Computed values

We ran DFT (PBEsol) on BiZrRuO6 (P312) (temperature: 300) (remark: without scattering by spins) and found that its largest eigenvalue of the κl tensor at room temperature (Peierls–Boltzmann equation, DFT-PBEsol) is 3.12 W/m·K, its average lattice thermal conductivity of the isotopically pure crystal at room temperature (BTE, PBEsol) is 3.03 W/m·K, its a-axis lattice thermal conductivity at room temperature (BTE, PBEsol) is 3.12 W/m·K, its b-axis lattice thermal conductivity κ_lat at room temperature (PBEsol, phonon BTE) is 3.12 W/m·K and its phonon contribution to the thermal conductivity along c at room temperature (Peierls–Boltzmann equation, GGA-PBEsol) is 2.84 W/m·K.
When Sc4Ti3O12 (P-1) (temperature: 300, grain: 20) is calculated with DFT (PBEsol), the largest eigenvalue of the κl tensor at room temperature (Peierls–Boltzmann equation, DFT-PBEsol) is 3.98 W/m·K, the average lattice thermal conductivity of the isotopically pure crystal at room temperature (BTE, PBEsol) is 3.35 W/m·K, the four-phonon scattering fraction for heat-carrying phonons at room temperature (BTE, PBEsol) is 13.9 %, the mean free path at which the normalised cumulative κph reaches 0.5 at room temperature in PBEsol BTE calculations is 16.1 nm, the a-axis lattice thermal conductivity at room temperature (BTE, PBEsol) is 2.95 W/m·K and the b-axis lattice thermal conductivity κ_lat at room temperature (PBEsol, phonon BTE) is 3.85 W/m·K.
When scheelite-type lutetium orthovanadate (temperature: 300, grain: 20) is calculated with DFT (PBEsol), the largest eigenvalue of the κl tensor at room temperature (Peierls–Boltzmann equation, DFT-PBEsol) is 5.88 W/m·K, the average lattice thermal conductivity of the isotopically pure crystal at room temperature (BTE, PBEsol) is 5.57 W/m·K, the four-phonon scattering fraction for heat-carrying phonons at room temperature (BTE, PBEsol) is 3.3 %, the mean free path at which the normalised cumulative κph reaches 0.5 at room temperature in PBEsol BTE calculations is 30.2 nm, the a-axis lattice thermal conductivity at room temperature (BTE, PBEsol) is 5.88 W/m·K and the b-axis lattice thermal conductivity κ_lat at room temperature (PBEsol, phonon BTE) is 5.88 W/m·K. In the lab, LuVO4 (zircon type, I41/amd) shows a thermal conductivity of 9.77 W/(m K) (along c).
We ran DFT (PBEsol) on MgZn2Te3 (Cc) (temperature: 300) and found that its largest eigenvalue of the κl tensor at room temperature (Peierls–Boltzmann equation, DFT-PBEsol) is 10.81 W/m·K, its average lattice thermal conductivity of the isotopically pure crystal at room temperature (BTE, PBEsol) is 10.23 W/m·K, its four-phonon scattering fraction for heat-carrying phonons at room temperature (BTE, PBEsol) is 25.0 %, its mean free path at which the normalised cumulative κph reaches 0.5 at room temperature in PBEsol BTE calculations is 349.3 nm, its a-axis lattice thermal conductivity at room temperature (BTE, PBEsol) is 10.43 W/m·K and its b-axis lattice thermal conductivity κ_lat at room temperature (PBEsol, phonon BTE) is 9.22 W/m·K.
We ran DFT (PBEsol) on Ga4GeSb2Se (I-42m) (temperature: 300) (remark: without scattering by electrons) and found that its largest eigenvalue of the κl tensor at room temperature (Peierls–Boltzmann equation, DFT-PBEsol) is 9.44 W/m·K, its average lattice thermal conductivity of the isotopically pure crystal at room temperature (BTE, PBEsol) is 9.20 W/m·K, its a-axis lattice thermal conductivity at room temperature (BTE, PBEsol) is 9.44 W/m·K, its b-axis lattice thermal conductivity κ_lat at room temperature (PBEsol, phonon BTE) is 9.44 W/m·K and its phonon contribution to the thermal conductivity along c at room temperature (Peierls–Boltzmann equation, GGA-PBEsol) is 8.29 W/m·K.
When rock-salt yttrium nitride (temperature: 300) is calculated with DFT (PBEsol) (remark: without scattering by electrons), the largest eigenvalue of the κl tensor at room temperature (Peierls–Boltzmann equation, DFT-PBEsol) is 21.09 W/m·K, the average lattice thermal conductivity of the isotopically pure crystal at room temperature (BTE, PBEsol) is 21.09 W/m·K, the a-axis lattice thermal conductivity at room temperature (BTE, PBEsol) is 21.09 W/m·K, the b-axis lattice thermal conductivity κ_lat at room temperature (PBEsol, phonon BTE) is 21.09 W/m·K and the phonon contribution to the thermal conductivity along c at room temperature (Peierls–Boltzmann equation, GGA-PBEsol) is 21.09 W/m·K.
We ran DFT (PBEsol) on Ag2In2Te3Se (C2) (temperature: 300) (remark: without scattering by electrons) and found that its largest eigenvalue of the κl tensor at room temperature (Peierls–Boltzmann equation, DFT-PBEsol) is 1.99 W/m·K, its average lattice thermal conductivity of the isotopically pure crystal at room temperature (BTE, PBEsol) is 1.93 W/m·K, its a-axis lattice thermal conductivity at room temperature (BTE, PBEsol) is 1.99 W/m·K, its b-axis lattice thermal conductivity κ_lat at room temperature (PBEsol, phonon BTE) is 1.99 W/m·K and its phonon contribution to the thermal conductivity along c at room temperature (Peierls–Boltzmann equation, GGA-PBEsol) is 1.84 W/m·K.
When wurtsalt ZnZrN2 (P3m1) (temperature: 300) is calculated with DFT (PBEsol), the largest eigenvalue of the κl tensor at room temperature (Peierls–Boltzmann equation, DFT-PBEsol) is 8.76 W/m·K, the average lattice thermal conductivity of the isotopically pure crystal at room temperature (BTE, PBEsol) is 8.25 W/m·K, the four-phonon scattering fraction for heat-carrying phonons at room temperature (BTE, PBEsol) is 9.1 %, the mean free path at which the normalised cumulative κph reaches 0.5 at room temperature in PBEsol BTE calculations is 20.7 nm, the a-axis lattice thermal conductivity at room temperature (BTE, PBEsol) is 8.76 W/m·K and the b-axis lattice thermal conductivity κ_lat at room temperature (PBEsol, phonon BTE) is 8.76 W/m·K.